revPBE run on (0001) D019 Ti3In surface (#194), 7.1 Å film finished: density of states within about 0.2 eV of the Fermi level = 2.135 states/eV per atom
DFT-r2SCAN run on (100) δ′-dititanium nitride surface (#141), 8.2 Å film finished: density of states within about 0.2 eV of the Fermi level = 0.600 states/eV per atom
DFT (LDA) run on (001) B20 nickel monosilicide surface, 8.9 Å film finished: density of states within about 0.2 eV of the Fermi level = 0.295 states/eV per atom
DFT-PBE run on NbNi3 (Pmmn) finished: density of states within about 0.2 eV of the Fermi level = 0.673 states/eV per atom